{"compound": "α-cristobalite SiO2(101) with 4.9 single silanols per nm²", "system": "reaction O-GaMe2* + AcOH → O-GaMe(OAc)* + CH4 (co-reactant's ligand exchange; following O-H* + GaMe3 → O-GaMe2* + CH4; the grafted Ga is bonded to one O and one OH of the surface), 1.63 nm² cell", "method": "transition-state theory on HSE06-D3(BJ)//r2SCAN+rVV10 with a CCSD(T) cluster correction", "remark": "r2SCAN+rVV10 missed its lab check on barriers", "log10 of the pseudo-first-order rate constant (s⁻¹) for reaction of a free site with the gas at 1 Torr and 100 °C": 1.8, "log10 of the pseudo-first-order rate constant (s⁻¹) for reaction of a free site with the gas at 1 Torr and 200 °C": 1.5, "log10 of the pseudo-first-order rate constant (s⁻¹) for reaction of a free site with the gas at 1 Torr and 300 °C": 1.3, "log10 of the pseudo-first-order rate constant (s⁻¹) for reaction of a free site with the gas at 1 Torr and 400 °C": 1.2, "log10 of the rate constant (s⁻¹) for reaction from the adsorbed state at 100 °C": 1.9, "log10 of the rate constant (s⁻¹) for reaction from the adsorbed state at 200 °C": 4.2}
{"compound": "Si(111), with one OH on each top Si atom", "system": "etch step (*Si)3Si(OH) + HF(g) → (*Si)2SiF(OH) + *SiH (HF breaking the Si-Si back bond), 1.15 nm² cell", "method": "transition-state theory on HSE06-D3(BJ)//r2SCAN+rVV10", "remark": "r2SCAN+rVV10 missed its lab check on barriers", "log₁₀[r(1 Torr, 250 °C)/s⁻¹] for reaction from the gas phase (r per free site)": -8.8, "log₁₀[r(1 Torr, 600 °C)/s⁻¹] for reaction from the gas phase (r per free site)": -4.2, "log10 of the rate constant in s⁻¹ for reaction from the adsorbed state at 25 °C": -18.6, "log10 of the rate constant in s⁻¹ for reaction from the adsorbed state at 250 °C": -5.1, "log10 of the rate constant in s⁻¹ for reaction from the adsorbed state at 600 °C": 2.2}